Computed values

formula  symmetry  system  method  remark  orbital magnetoresistance with the field perpendicular to the current (three-axis average, field × mean free path = 100 T nm) [%]  orbital magnetoresistance with the field perpendicular to the current (three-axis average, field × mean free path = 1000 T nm) [%]  three-axis-averaged longitudinal orbital magnetoresistance at Bλ = 100 T·nm [%]  three-axis-averaged longitudinal orbital magnetoresistance at Bλ = 1000 T·nm [%]
C15 YIr2  Fd-3m, cubic  structure optimized with r2SCAN  r²SCAN + Boltzmann transport with a constant mean free path  not checked against measurements  4.7  92  1.3  18
La2Ir7  R-3m  r2SCAN structure  LAK + Boltzmann transport with a constant mean free path  not checked against measurements  5.2  97  2.5  31
Ca4Ni4Ge3  Cmcm, orthorhombic  r2SCAN-relaxed structure, a < b < c  HSE06 + Boltzmann transport with a constant mean free path  not checked against measurements  3.8  74  2.8  34
Hf2Al  I4/mcm  r2SCAN structure  r²SCAN with spin–orbit coupling + Boltzmann transport with a constant mean free path  not checked against measurements  1.9  42  0.91  17
SrPdSi  P213, cubic  structure optimized with r2SCAN  r²SCAN + Boltzmann transport with a constant mean free path  not checked against measurements  0.86  43  0.34  8.7
Ba2Mg17  R-3m, rhombohedral  structure optimized with r2SCAN  PBEsol + Boltzmann transport with a constant mean free path  not checked against measurements  12  210  6.5  69
Pt3In7  Im-3m  r2SCAN structure  LAK + Boltzmann transport with a constant mean free path  not checked against measurements  4.2  68  2.6  38
NaLuPd6O8  Pm-3, cubic  structure optimized with r2SCAN  r²SCAN with spin–orbit coupling + Boltzmann transport with a constant mean free path  not checked against measurements; it has a gap, or nearly one, in some functional, so may be no metal  4.5  150  1.4  20
Lu3Ru2Ge3  Cmcm, orthorhombic  r2SCAN-relaxed structure, a < b < c  r²SCAN + Boltzmann transport with a constant mean free path  not checked against measurements  1.6  38  0.58  10
Sr3Ge2N2  P21/m, monoclinic  geometry optimized at the r²SCAN level, axis convention b < a < c  LAK + Boltzmann transport with a constant mean free path  not checked against measurements  1.3  70  1.1  58
NiAs-type CuSn  -  structure optimized with r2SCAN  LAK + Boltzmann transport with a constant mean free path  not checked against measurements  0.99  30  0.50  14
ScCu4Sn  F-43m  r2SCAN structure  LAK + Boltzmann transport with a constant mean free path  not checked against measurements; the lattice has imaginary phonons at 295 K in one or more functionals  1.5  31  0.86  14